First-principles data

Formula; Space group; Case; Method; Remark; Result; expt.
Pd5Sn; R32, #155; Pd-site Au (next to 10 Pd and 2 Sn), 1/20 substitution; PET-OMat-S (machine-learned potential); -; substitutional energy 0.06 eV; -
C11b Cr2Al; I4/mmm, #139; Al-site Ga, 1/9 substitution; HSE03; doubtful: the average over energy may be far from the value at the Fermi level itself, and can even change the other way; density of states within about 0.4 eV of the Fermi energy 0.517 states/eV per atom; -
WSiC2; R3m, #160; (11-20) face, 6.2 Å thin film; LDA; -; CBM depth below vacuum 4.78 eV; -
VMoNi12InGa; I4mm; -; PBEsol+DMFT; -; calculated energy band gap 0.00 eV; -
MgHg2SSe2; Cmc2_1, #36; (010) face, 10.9 Å thin film; r²SCAN; -; surface formation energy 0.29 J m⁻²; -
BaNiO2; Cmcm; -; r²SCAN; -; calculated minimum direct energy gap 0.847 eV; -
HfTiSnS6; R3, #146; -; rVV10; -; volume 22.2 A^3/atom; -
Sr4CaCdAl14; I-42m, #121; -; GGA-PBEsol; -; formation energy -0.18 eV/atom; -
NaAlSe2; I-42d; neutral Se vacancy, 32-atom cell; GGA-PBEsol; -; "calculated largest spacing between adjacent energy levels near the Fermi level 2.316 eV; calculated electronic gap between occupied and empty levels 2.316 eV"; -
Ba2PtSi; R3m, #160; neutral Pt vacancy, supercell size: 28 atoms; v2-sregTM; -; density of states within about 0.4 eV of the Fermi energy 0.793 states/eV per atom; -
antiperovskite Cr3GaN; -; N-site P, 1/8 substitution; r²SCAN; -; density of states within about 0.4 eV of the Fermi energy 0.944 states/eV per atom; -
UCuO4; P2_1/c, #14; (010) face, 9.9 Å thin film; MACE-MPA-0 (machine-learned potential); -; surface formation energy 0.75 J m⁻²; -
Fe5Zn; Cmmm; (010) surface, 5.9 Å film; r²SCAN; -; total magnetic moment per atom 2.27 Bohr magnetons per atom; -
TaMo2S6; Cm, #8; 2D sheet, thickness 1 layer; HISS; -; WF 6.24 eV; -
Na4TlI5; Immm; Li substituting for Na (site 1 of 2), 1 in 12; r²SCAN; -; "calculated largest spacing between adjacent energy levels near the Fermi level 3.419 eV; calculated electronic gap between occupied and empty levels 3.419 eV"; -
FeB4; Pnnm; (010) surface, 10.5 Å film; GGA-PBEsol; -; surface formation energy 3.86 J m⁻²; -
δ-lithium aluminium oxide; -; Al-site Zn, 1/10 substitution; SevenNet-0 (machine-learned potential); -; substitutional energy 5.18 eV; -
Ti3Ta2NbRu6; I4mm, #107; neutral Ti vacancy (site 3 of 3), supercell size: 24 atoms; r2SCAN+SOC; -; density of states within about 0.4 eV of the Fermi energy 0.539 states/eV per atom; -
MnRu4Ir; Pm, #6; -; PET-OMat-S (machine-learned potential); -; bulk modulus B0 217 GPa; -
lithium tetrahydridoborate; Ama2, #40; neutral Cu interstitial defect, supercell size: 48 atoms; GGA-PBEsol; doubtful; "total spin moment per cell 0.185 Bohr magnetons; maximum local spin moment 0.005 Bohr magnetons"; -
Cu3Sn; P6_3/mmc, #194; -; LDA; -; density of states within about 0.4 eV of the Fermi energy 0.283 states/eV per atom; -
c-diindium trioxide; -; In-site Au (site 1 of 2), 1/16 substitution; PBEsol0; doubtful; calculated largest spacing between adjacent energy levels near the Fermi level 2.192 eV; undoped In2O3 (Ia-3): band gap 2.62 eV (single crystal, indirect forbidden transition, optical absorption)
Sb2STe2; -; neutral S vacancy (3-fold site) in a sheet, supercell size: 40 atoms; GGA-PBEsol; doubtful; VBM depth below vacuum 4.82 eV; -
Ni6AuAg3In2; P3m1, #156; neutral In vacancy (13-fold site), 36 atoms per supercell, pure elements as reference; r²SCAN; -; formation energy E_f 2.20 eV; -